When the formation of [Ti(C6H4NO2)(OH)3(H2O)] from [Ti(OH)4(H2O)2] and C6H5NO2 in aqueous solution with release of 2 H2O (ligand, in any protonation state: picolinate) is calculated with ωB97M-V/SMD//B3LYP-D4 with no outer waters (remark: not checked against measurements, and ωB97M-V/SMD's mean absolute error on binding constants is 8.1 log units), the log K_eq at 25 °C is 10.4 and the standard reaction Gibbs energy at 25 °C is -59.3 kJ/mol.